Simulation summary

monoclinic RhSiTe (P21/c) by r2SCAN + SOC (remark: The undoped crystal's own electrons and holes change the coefficient by 10 μV/K or more up to 10¹⁸ per cm³ at 600 K and up to 10¹⁹ at 900 K, and the second set's often at heavier doping and lower temperature too. Those values hang on the gap, and on giving electrons and holes the same relaxation time. r2SCAN usually makes a gap too narrow. HSE06 gives these bands a gap of 0.95 eV) -> undoped electrical conductivity normalised by relaxation time τ (third principal axis, 300 K) 7.8e-06 ×10¹⁸ per Ω m s, undoped electrical conductivity normalised by relaxation time τ (third principal axis, 600 K) 0.012 ×10¹⁸ per Ω m s, undoped electrical conductivity normalised by relaxation time τ (third principal axis, 900 K) 0.22 ×10¹⁸ per Ω m s